Computed values

When the (11-20) surface of BaMgCu2 in R-3m (4.5 Å film) is calculated with HSE, the computed E_gap is 0.00 eV. We ran HSE on a (0 1 0)-oriented monoclinic Pb3CdSeTe3 surface in Cm (6.6 Å thick film) and found that its surface energy γ is 0.37 J m⁻². When sulfur substituting for nitrogen (site 8 of 8) in tetragonal ordered Sc0.625In0.375N in P4mm (3.12% S-doped) is calculated with GGA-PBEsol (remark: doubtful), the M_tot per cell is 0.105 μ_B and the maximum spin magnetic moment on a single atom is 0.017 μ_B. We ran r²SCAN on hexagonal LaLuO3 (lanthanum lutetium oxide) in P63/mmc (remark: doubtful) and found that its harmonic average of the effective mass of holes over crystal directions is 2.758 m₀. We ran rev-vdW-DF2 on monoclinic W4S4TeSe3 in Cm (remark: doubtful) and found that its harmonic average of the effective mass of holes over crystal directions is 0.741 m₀. When a (1 1 0)-oriented tetragonal WRhPt surface in I4mm (5.8 Å thick film) is calculated with DFT-LDA (remark: doubtful: it includes the strain energy of another functional's geometry), the surface energy γ is 3.36 J m⁻². We ran PET-OMat-S (machine-learned potential) on lead substituting for iridium in tetragonal LaIr2B2N in I4/mmm (1-in-10 replacement) and found that its substitutional energy is 4.18 eV. We ran GGA-PBEsol on CoPdNi2 in P3m1 and found that its heat of formation is 0.09 eV atom⁻¹.